First-principles data

According to DFT (r2SCAN), a (100)-oriented Na₁₅AuMo₈O₃₂ surface (space group C2/m, #12) has an E_surf of 0.62 J m-2.